DFT results

| compound | case | functional | remark | height of the mobile cation above the layer's middle [Å] |
|---|---|---|---|---|
| single CuInP2S6-type layer of CuInP2S6 | Pup state at a biaxial strain of -4%, relaxed from a polar geometry | r2SCAN | the same calculation in r2SCAN+rVV10 missed its lab check | 1.384 |